Calculated properties

first transition state in the aqueous oxidation of the Si-Si bond of SiHF2-SiH3 (a cluster model of silicon) by H2O2 with HCl, 3 further explicit waters, etchant at 1 mol/L, its parts already together, multistep oxidation; at this point: Si-O forms and H transfer | ωB97M-V/SMD//B3LYP-D4 | Wiberg bond index of the Si–Si bond to the leaving group 0.91 | IAO atomic charge at the Si centre 1.30 e | intrinsic atomic orbital (IAO) charge of the departing silicon 0.31 e | WBI(Si–O, forming) 0.41
first transition state in the aqueous cleavage of the Si-Si bond of Si(OH)3-SiH2CH3 (a cluster model of carbon-doped silicon) by F⁻, 3 further explicit waters, etchant at 1 mol/L, associative path; at this point: Si-F forms | ωB97M-V/SMD//B3LYP-D4 | Wiberg bond index of the Si–Si bond to the leaving group 0.87 | IAO atomic charge at the Si centre 1.53 e | intrinsic atomic orbital (IAO) charge of the departing silicon 0.50 e | WBI(Si–F, forming) 0.24
transition state in the aqueous oxidation of the Si-Si bond of Si(SiH3)(OH)2-SiH3 (a cluster model of silicon) by Br2, 3 further explicit waters, etchant at 1 mol/L, one-step oxidation; at this point: 2 Si-Br bonds form, Si-Si breaks and Br-Br breaks | ωB97M-V/SMD//B3LYP-D4 | Wiberg bond index of the Si–Si bond to the leaving group 0.70 | IAO atomic charge at the Si centre 1.12 e | intrinsic atomic orbital (IAO) charge of the departing silicon 0.26 e | WBI(Si–Br, forming) 0.12
the first transition state in the aqueous cleavage of the Si-Si bond of Si(SiH3)F2-SiH3 (a cluster model of silicon) by F⁻, 6 further explicit waters, etchant at 1 mol/L, associative path; at this point: Si-F forms and Si-O forms | ωB97M-V/SMD//B3LYP-D4 | Wiberg bond index of the Si–Si bond to the leaving group 0.89 | IAO atomic charge at the Si centre 1.19 e | intrinsic atomic orbital (IAO) charge of the departing silicon 0.28 e
the intermediate in the aqueous oxidation of the Si-Si bond of SiH(SiH3)F-SiH3 (a cluster model of silicon) by ClO⁻, 3 further explicit waters, etchant at 1 mol/L, multistep oxidation; at this point: adduct | ωB97M-V/SMD//B3LYP-D4 | Wiberg bond index of the Si–Si bond to the leaving group 0.93 | IAO atomic charge at the Si centre 0.75 e | intrinsic atomic orbital (IAO) charge of the departing silicon 0.33 e | Si-O Wiberg bond order (new bond) 0.40
second transition state in the aqueous cleavage of the Si-Si bond of Si(SiH3)3-SiH3 (a cluster model of silicon) by water (helped by H3PO4), 3 further explicit waters, etchant at 1 mol/L, associative path; at this point: Si-Si breaks | ωB97M-V/SMD//B3LYP-D4 | Wiberg bond index of the Si–Si bond to the leaving group 0.52 | IAO atomic charge at the Si centre 0.39 e | intrinsic atomic orbital (IAO) charge of the departing silicon 0.01 e
transition state 3 for the NH₂O⁻-mediated scission of the Si–Si bond in SiF₃–SiH₃ (model cluster for Si) in water, 3 further explicit waters, etchant at 1 mol/L, associative path; at this point: Si-N breaks | ωB97M-V/SMD//B3LYP-D4 | Wiberg bond index of the Si–Si bond to the leaving group 0.87 | IAO atomic charge at the Si centre 1.64 e | intrinsic atomic orbital (IAO) charge of the departing silicon 0.26 e
second transition state in the aqueous oxidation of the Si-Si bond of Si(OH)F-Si on an edge of a ten-atom cage cut from silicon and capped with H, as on a (100) face (a cluster model of silicon) by H2O2 with HCl, 3 further explicit waters, etchant at 1 mol/L, its parts already together, multistep oxidation; at this point: Si-O forms, Si-Si breaks, O-O breaks and 2 H transfers | ωB97M-V/SMD//B3LYP-D4 | Wiberg bond index of the Si–Si bond to the leaving group 0.69 | IAO atomic charge at the Si centre 1.26 e | intrinsic atomic orbital (IAO) charge of the departing silicon -0.02 e
first transition state in the aqueous cleavage of the Si-Si bond of Si(OH)3-Si(OH)3 (a cluster model of silicon) by F⁻, 3 further explicit waters, etchant at 1 mol/L, associative path; at this point: Si-F forms | ωB97M-V/SMD//B3LYP-D4 | Wiberg bond index of the Si–Si bond to the leaving group 0.80 | IAO atomic charge at the Si centre 1.43 e | intrinsic atomic orbital (IAO) charge of the departing silicon 1.45 e | WBI(Si–F, forming) 0.23
first intermediate in the aqueous cleavage of the Si-Si bond of SiH2(NH2)-SiH3 (a cluster model of silicon-rich nitride) by water, 3 further explicit waters, in pure water, associative path; at this point: adduct | ωB97M-V/SMD//B3LYP-D4 | Wiberg bond index of the Si–Si bond to the leaving group 0.97 | IAO atomic charge at the Si centre 0.82 e | intrinsic atomic orbital (IAO) charge of the departing silicon 0.34 e | Si-O Wiberg bond order (new bond) 0.55
second transition state in the aqueous oxidation of the Si-Si bond of SiH(SiH3)F-SiH3 (a cluster model of silicon) by H2O2 with F⁻, 3 further explicit waters, etchant at 1 mol/L, its parts already together, multistep oxidation; at this point: Si-O forms, Si-Si breaks, O-O breaks and 3 H transfers | ωB97M-V/SMD//B3LYP-D4 | Wiberg bond index of the Si–Si bond to the leaving group 0.69 | IAO atomic charge at the Si centre 0.92 e | intrinsic atomic orbital (IAO) charge of the departing silicon 0.29 e
third transition state in the aqueous cleavage of the Si-Si bond of SiH(SiH3)(OH)-SiH3 (a cluster model of silicon) by HF with H3O⁺, 3 further explicit waters, etchant at 1 mol/L, its parts already together, associative path; at this point: Si-Si breaks and 2 H transfers | ωB97M-V/SMD//B3LYP-D4 | Wiberg bond index of the Si–Si bond to the leaving group 0.47 | IAO atomic charge at the Si centre 1.08 e | intrinsic atomic orbital (IAO) charge of the departing silicon -0.11 e
first transition state in the aqueous oxidation of the Si-Si bond of Si(OH)2-Si on an edge of a ten-atom cage cut from silicon and capped with H, as on a (100) face (a cluster model of silicon) by H2O2 with HCl, 3 further explicit waters, etchant at 1 mol/L, its parts already together, multistep oxidation; at this point: Si-O forms and H transfer | ωB97M-V/SMD//B3LYP-D4 | Wiberg bond index of the Si–Si bond to the leaving group 0.91 | IAO atomic charge at the Si centre 1.01 e | intrinsic atomic orbital (IAO) charge of the departing silicon -0.01 e | WBI(Si–O, forming) 0.41
first TS in NH₂O⁻-mediated Si-Si bond cleavage of the silicon cluster SiH₂(OH)-SiH₃ in water, 3 further explicit waters, etchant at 1 mol/L, associative path; at this point: Si-O forms | ωB97M-V/SMD//B3LYP-D4 | Wiberg bond index of the Si–Si bond to the leaving group 0.95 | IAO atomic charge at the Si centre 0.87 e | intrinsic atomic orbital (IAO) charge of the departing silicon 0.33 e | WBI(Si–O, forming) 0.19
the second transition state in the aqueous cleavage of the Si-Si bond of SiH(OSiH3)2-SiH3 (a cluster model of silicon's native oxide) by OH⁻ with N(CH3)4⁺, 3 further explicit waters, etchant at 1 mol/L, its parts already together, associative path; at this point: Si-Si breaks | ωB97M-V/SMD//B3LYP-D4 | Wiberg bond index of the Si–Si bond to the leaving group 0.38 | IAO atomic charge at the Si centre 1.51 e | intrinsic atomic orbital (IAO) charge of the departing silicon -0.16 e